DFT results

According to rev-vdW-DF2//r2SCAN+rVV10, the etch step (*N)2(*NH)SnF + HCl(g) → (*N)2SnClF···*NH2 (HCl adding across the Sn-N back bond (to *NH); Sn in place of the reacting Si atom) on β-Si3N4(0001) with 6.0 NH2 and 6.0 NH per nm² (1.50 nm² cell) (remark: not checked against measurements) has a product energy relative to the separated reactants of -1.22 eV.

According to RPBE//rev-vdW-DF2, the reaction cyclo[CCCHCHCH]* → CCHCHCHC* on Al/Cu-terminated θ-CuAl2(101) (remark: not checked against measurements) has a reaction energy with each species adsorbed separately of 1.12 eV.

At the RPBE//rev-vdW-DF2 level, cyclo[CCHCH(O)CHCH]* → CHCCHCHCHO* on Pt(111) (remark: not checked against measurements) shows a reaction energy with each species adsorbed separately of -0.55 eV.

At the ωB97M-V//r2SCAN+rVV10 level, the ligand transfer F* + Ga(NMe2)3 → NMe2* + GaF(NMe2)2, which hands NMe2 to a top In atom (originally bonded to 6 F) on InF3(01-12) (1.17 nm² cell) (remark: not checked against measurements) shows an E$_{rxn}$ for the most stable form of the surface found, isolated reactants to isolated products of -0.44 eV.

At the r2SCAN+rVV10//rev-vdW-DF2 level, the elementary step cyclo[C(CH$_2$CH$_3$)CH$_2$CH$_2$CH$_2$CH$_2$]* → cyclo[C(CH$_2$CH$_3$)CH$_2$CH$_2$CH$_2$CH]* + H* on the Rh(100) surface (remark: not checked against measurements) shows a reaction energy with each species adsorbed separately of -0.73 eV.

According to PBE0-D3(BJ) on r2SCAN+rVV10 geometries, the reaction Si-O + CH3OH → Si-OCH3 + H-O of one molecule with one Si-O bond in SiCO glass without hydrogen (carbon content 9 at.%, represented by Si$_{42}$C$_{10}$O$_{64}$) (attack on Si bonded to 4 O, cleaving one typical 1.63 Å bond to O that bridges 2 Si at 134°) (remark: the same calculation in r2SCAN+rVV10 missed its lab check on reaction energies; the glass is a bond-switching model) has a ΔE$_{rxn}$ (vs. free molecule + empty glass, negative = favourable) of 0.84 eV.

At the rev-vdW-DF2 level, the reaction SiH3Cl* → SiH3* + Cl* on Ni/Si-terminated NiSi(111) precovered with 1.9 Me-amd per nm² (1.54 nm² cell, Me-amd: N,N'-dimethylacetamidinate) (remark: not checked against measurements; an adsorbed state may be short-lived; the layer rearranges into a higher form than its reference, and a lower one may exist; the search may have missed a lower arrangement of the layer) shows a reaction energy with each species adsorbed separately of -0.88 eV.

At the optB88-vdW//rev-vdW-DF2 level, breakdown of HfH(NH)Cl already adsorbed on Hf/N-terminated HfN(100) into HfHCl* and NH* (remark: this method puts whole depositions too far uphill) shows a reaction energy with each species adsorbed separately of 1.76 eV.

According to r2SCAN+rVV10//rev-vdW-DF2, H transfer to the surface (SiH$_2$I$_2$* → SiHI$_2$* + H*) on the Si-terminated NiSi$_2$(111) slab with a preadsorbed I layer of 6.1 atoms nm⁻² (lateral cell area: 1.15 nm²) (remark: not checked against measurements) has a reaction energy with each species adsorbed separately of -0.09 eV.

According to rev-vdW-DF2, the reaction Ir(acac)(CO)$_2$* → Ir(acac)(CO)* + CO* on Ir(100) (acac: acetylacetonate) (remark: this method puts whole depositions too far uphill) has a reaction energy with each species adsorbed separately of -0.73 eV.

At the r2SCAN+rVV10//rev-vdW-DF2 level, the SiH$_4$* → SiH$_3$* + H* step on Si-terminated t-MoSi$_2$(112) at a (CH$_3$)$_3$CN precoverage of 2.4 nm⁻² (lateral cell area: 1.65 nm²) (remark: not checked against measurements) shows a reaction energy with each species adsorbed separately of -1.00 eV.

According to HSE06-D3(BJ)//r2SCAN+rVV10, the reaction Br* + H* → HBr(g) (recombinative desorption) at the two atoms of one dimer (Ge-Br and Sn-H) on otherwise H-covered Ge(001)-2×1 (2.56 nm² cell) (remark: not checked against measurements) has a reaction energy including product desorption of 1.94 eV, a ΔE(ads. products), pre-desorption reaction energy of 1.55 eV and a ΔE$_{des}$ of the gaseous product of 0.40 eV.

According to RPBE//rev-vdW-DF2, the SiH$_2$I$_2$* → SiH$_2$I* + I* step on CoSi$_2$(111) with Si termination and 3.4 EtCp per nm² preadsorbed (lateral cell area: 1.49 nm²) (remark: not checked against measurements; the layer rearranges into a higher form than its reference, and a lower one may exist; the layer has a lower arrangement that the search missed) has a reaction energy with each species adsorbed separately of -0.68 eV.

At the rev-vdW-DF2 level, the reaction Al(CH3)2ClI* + Cu* → Al(CH3)ClI* + Cu(CH3)* on Al/Cu-terminated η2-CuAl(001) (axes b < c < a) (remark: this method puts whole depositions too far uphill) shows a reaction energy with each species adsorbed separately of -0.64 eV.

At the RPBE//r2SCAN+rVV10 level, the etch step Br2(g) → Br (on 1 O) + Br (on 3 Y) (Br2 breaking its Br-Br bond) on clean bixbyite Y$_2$O$_3$(111) surface (1.94 nm² slab model) (remark: not checked against measurements) shows a product energy relative to the separated reactants of -1.09 eV.

At the rev-vdW-DF2 level, the reaction Mo(HBr)(NH2)Br* → Mo(NH2)Br* + HBr* on Mo/N-terminated β-Mo2N(001) (remark: this method puts whole depositions too far uphill; the program warned about an electronic state) shows a reaction energy with each species adsorbed separately of -0.06 eV.

According to optB88-vdW//rev-vdW-DF2, the reaction AlCpI* → AlI* + (Cp)* on Al-terminated Ni2Al3(10-11) (remark: this method puts whole depositions too far uphill) has a reaction energy with each species adsorbed separately of -0.57 eV.

At the rev-vdW-DF2 on r2SCAN+rVV10 geometries level, the reaction In-O + NH3 → In-NH2 + H-O of one molecule with one In-O bond in InGaZnO$_4$ (amorphous) (one site picked for a low TS, d(In–O) = 2.12 Å, CN(attacked In) = 6 O, CN(leaving O) = 1 Zn + 2 In, angles to the bond at O = 116°, 138°) (remark: the same calculation in r2SCAN+rVV10 missed its lab check on reaction energies; a learned potential made the glass; other bonds change too; the search is unsure in glasses with a metal) shows a ΔE$_{rxn}$ (vs. free molecule + empty glass, negative = favourable) of 0.73 eV.

According to HSE06-D3(BJ)//r2SCAN+rVV10, the reaction GaMe3 → GaMe2* + Me* (dissociative adsorption) on bare, siloxane-bridged (0001) surface of α-quartz SiO$_2$ (lateral cell size 1.44 nm²) (remark: not checked against measurements; another bond may react more easily; may be largely strain) has a reaction energy ΔE (separated reactants → product) of 2.24 eV.

At the r2SCAN+rVV10 level, the reaction Ge-O + HCl → Ge-Cl + H-O of one molecule with one Ge-O bond in amorphous GeO2 (at one 1.74 Å bond picked as typical, with the attacked Ge bonded to 4 O, and the leaving O to 2 Ge at an angle of 126° to the bond) (remark: this method missed its lab check on reaction energies; a learned potential made the glass; the attacked bond doesn't fully break) shows a ΔE$_{rxn}$ (vs. free molecule + empty glass, negative = favourable) of 0.55 eV.

At the RPBE//r2SCAN+rVV10 level, the etch step (*Ge)GeF3 + *Ge-F → *Ge + *Ge + GeF4(g) (GeF4 leaving, with a neighbour's F; once the site has reacted with 2 F2) on Ge(110), with one F on each top Ge atom (1.36 nm² cell) (remark: not checked against measurements; may include the relief of strain in an etched pit; other bonds change too) shows a ΔE (adsorbed products, before desorption) of -0.06 eV.

According to r2SCAN+rVV10//rev-vdW-DF2, the Zr(CH$_3$)$_2$* + H* → Zr(CH$_3$)* + CH$_4$* step on the Si-terminated ZrSi$_2$ (021) surface (cell axes ordered c < a < b) (remark: this method puts whole depositions too far uphill) has a reaction energy with each species adsorbed separately of 0.19 eV.

At the optB88-vdW//rev-vdW-DF2 level, the reaction Al(Cp)* → Al* + (Cp)* on Al-terminated NiAl(100) (remark: this method puts whole depositions too far uphill; an adsorbate's ring lies on the surface, and has nearly left its metal) shows a reaction energy with each species adsorbed separately of -0.94 eV.

According to RPBE//rev-vdW-DF2, SiH$_3$Cl* → SiH$_3$* + Cl* on the Ni-terminated (100) surface of δ-Ni$_2$Si (b < a < c setting) with 2.9 CH$_2$CHCH$_2$/nm² preadsorbed (lateral cell area: 1.05 nm²) (remark: not checked against measurements; the layer rearranges into a higher form than its reference, and a lower one may exist) has a reaction energy with each species adsorbed separately of -0.03 eV.

According to HSE06-D3(BJ)//r2SCAN+rVV10, the reaction AsH* → As* + H* (decomposition of an adsorbed fragment; the group's H moves to a surface Si atom that is two bonds from its site) bridging the two atoms of one dimer (Si and Si) on otherwise adsorbate-free Si$_{0.5}$Ge$_{0.5}$(001) 2×1 surface, epitaxially strained to Si (−2.0%) (lateral cell area of 2.36 nm²) (remark: not checked against measurements; one random arrangement of the alloy) has a reaction energy of 0.02 eV.

According to RPBE//rev-vdW-DF2, the reaction CH$_3$N(CH$_2$)CH$_3$* → CH$_3$N(CH)CH$_3$* + H* on Al-terminated D023-ZrAl$_3$(110) (remark: not checked against measurements) has a reaction energy with each species adsorbed separately of 0.97 eV.

At the rev-vdW-DF2 on r2SCAN+rVV10 geometries level, the reaction La-O + HBr → La-Br + H-O of one molecule with one La-O bond in amorphous La2Si2O7 (at one 2.64 Å bond picked for a low product, with the attacked La bonded to 9 O, and the leaving O to 3 La at angles of 95° and 138° to the bond) (remark: the same calculation in r2SCAN+rVV10 missed its lab check on reaction energies; a learned potential made the glass; other bonds change too; the search is unsure in glasses with a metal; the molecule falls apart with no barrier; the attacked bond doesn't fully break) shows a ΔE$_{rxn}$ (vs. free molecule + empty glass, negative = favourable) of -1.71 eV.

At the rev-vdW-DF2 level, CH$_2$CNH* → CH$_2$CN* + H* on Al/Ru-terminated RuAl(110) (remark: not checked against measurements) shows a reaction energy with each species adsorbed separately of -0.04 eV.

At the rev-vdW-DF2 level, the HCHO* → CH$_2$* + O* reaction on toluene-precovered (1.1 toluene/nm²) Mo(110) (lateral cell area: 1.75 nm²) (remark: not checked against measurements) shows a reaction energy with each species adsorbed separately of -1.53 eV.

At the rev-vdW-DF2 level, HI* dissociation to H* and I* on the Si/Ti-terminated Ti$_5$Si$_3$(0001) surface (remark: not checked against measurements; the program warned about an electronic state) shows a reaction energy with each species adsorbed separately of -3.44 eV.

At the rev-vdW-DF2//r2SCAN+rVV10 level, the etch step *Zr + *OH + HF(g) + NH3(g) → *Zr-F + H2O(g) + NH3(g) (HF turning OH into H2O, with NH3 as the proton's relay) on hydroxylated monoclinic ZrO$_2$(001) with 7.5 bridging OH per nm² (1.07 nm² slab model) (remark: not checked against measurements; other bonds change too) shows a ΔE on going from isolated reactants to isolated products at the preferred site among those tested of -0.46 eV.

According to rev-vdW-DF2 on r2SCAN+rVV10 geometries, the reaction Ga-O + HBr → Ga-Br + H-O of one molecule with one Ga-O bond in Ga$_2$O$_3$ (amorphous) (avg. over 3 typical bond sites) (remark: the same calculation in r2SCAN+rVV10 missed its lab check on reaction energies; a learned potential made the glass; the search is unsure in glasses with a metal; many such bonds gave no path; at some sites the attacked bond doesn't fully break; at some sites it includes a lasting rearrangement of the glass) has a ΔE$_{rxn}$ (vs. free molecule + empty glass, negative = favourable) of 1.65 eV.